Simulation summary

Compound; Symmetry; System; Method; Remark; Conduction-band effective mass [mₑ]; lab value
C₅FeS₅; C2/c, monoclinic; -; r2SCAN+rVV10; -; 2.96; -
Pb₃SnHf₂O₉; P4/mmm, tetragonal; at a pressure of 1.5 GPa; r2SCAN meta-GGA; doubtful; 0.30; -
AgSbS₁₆F₆; C2/c, monoclinic; at a pressure of 1.5 GPa; rVV10; doubtful: two programs disagree under rVV10; 2.69; -
C₁₂H₁₄N₄O₆Zn; P1̄, triclinic; -; PBEsol+D3; -; 1.84; -
AuTaBr₆; R3̄, rhombohedral; at a pressure of 2 GPa; HSE06 hybrid DFT; -; 0.74; -
Cs₂PtF₆ (caesium hexafluoroplatinate(IV)); Fm3̄m, cubic; -; vdW-DF; -; 4.28; -
LiGe₂P₃; Cc, monoclinic; -; GGA-PBEsol; -; 0.23; -
He (helium); Fm3̄m, cubic; at a pressure of 4 GPa; rVV10; -; 0.86; -
RbLaSe₂; R3̄m, rhombohedral; -; GGA-PBEsol; -; 0.59; -
ordered CdSe₀.₇₅Te₀.₂₅; Cm, monoclinic; +2.4% (100) biaxial strain, out-of-plane dimension fixed; GGA-PBEsol; doubtful: the gap is so narrow that the bands may be inverted; 0.04; -
SnTeS₄; P1̄, triclinic; ε_biax = +0.5% in the (100) plane; rev-vdW-DF2; -; 0.56; -
PbAg₂GeS₃Se; P2₁, monoclinic; -; TPSS; doubtful; 0.57; -
ordered YGa₀.₅Al₀.₅N₂; C2/m, monoclinic; uniaxial strain ∥ [010]: -1%; GGA-PBEsol; -; 0.35; -
MgHgZnTe₃; Imm2, orthorhombic; [010]–[001] shear strain: +3.6%; TPSS; -; 0.08; -
GaI₂ (gallium(II) iodide); Cm, monoclinic; -; r2SCAN+rVV10; -; 1.00; -
SrCu₃InSe₄; Ama2, orthorhombic; -; GGA-PBEsol; -; 0.12; -
ordered Mg₀.₂₅Zn₀.₇₅Se; P4̄m2, tetragonal; -; HSE06 hybrid DFT; -; 0.15; -
Na₈Mo₂N₄SO₃; P1, triclinic; -; GGA-PBEsol; -; 0.89; -
cubic tungstic oxide; -; -; HSE06 hybrid DFT; doubtful; 0.26; WO3 (P21/c): electron mass = 0.9 m_e (298 K, approximate value)
Ca₃SeTe₂; P3̄m1, trigonal; lattice fixed to that of Ca₃STe₂; DFT-LDA; -; 0.35; -
ZrTi2GeO8; Cm; -; r2SCAN meta-GGA; -; 1.20; -
BaMg₂Si₂O₇; C2/c, monoclinic; under uniaxial strain of +2% in the [100] direction, other dimensions fixed; r2SCAN+D3(BJ)-ATM+SOC; -; 0.43; -
coesite (silicon dioxide); -; ε_biax = +0.8% in the (010) plane; r2SCAN meta-GGA; -; 0.47; SiO2 (amorphous): electron mass = 0.5 m_e (film, tunnelling effective mass, thermally grown thin oxide, Fowler-Nordheim tunnelling)
ordered Mg₀.₅Zn₀.₂₅Hg₀.₂₅Te; Aem2, orthorhombic; -; GGA-PBEsol; -; 0.11; -
C₆H₁₁NO₂; P1̄, triclinic; uniaxial strain ∥ [010]: +0.5%; rVV10; doubtful: the cell isn't fully relaxed; 2.68; -
Cu2ZnSiS4; Pc; -0.5% uniaxial strain along [100]; GGA-PBEsol; -; 0.21; -
C₂H₆S₂; P2₁2₁2₁, orthorhombic; [100]–[010] shear strain: +1.5%; r2SCAN+D3(BJ)-ATM; -; 1.39; -
Na3ScCl6; R3; on the lattice of Na3LuCl6; PBEsol+SOC; doubtful; 5.76; -
cubic perovskite PbSnO3; Pm-3m; -; r2SCAN+rVV10; -; 0.26; -
YLuTa2N4O2; Fmm2; -; WC; -; 0.44; -
Bi2GeO5; Cmc21; -2.4% uniaxial strain along [010]; r2SCAN meta-GGA; -; 0.52; -
NbIrPb; F-43m; -; HSE06 hybrid DFT; -; 0.27; -